With transition-state theory on optB88-vdW//r2SCAN+rVV10, we obtain for the reaction Ru(dmbd)(CO)3 → Ru(dmbd)(CO)2* + CO* (Ru(dmbd)(CO)3 = tricarbonyl(2,3-dimethylbutadiene)ruthenium) at a full inhibitor layer of acetic acid (bound by AcOH → C2H3O2* + ½ H2; 5.6 per nm²) on bare TiN(100) slab (1.78 nm² supercell, gas pressure 10 Pa) (remark: not checked against measurements; from a constrained structure, not a true saddle; with estimated vibrations) a log10 of the probability of reaction per gas-surface collision at 250 °C of -34.0.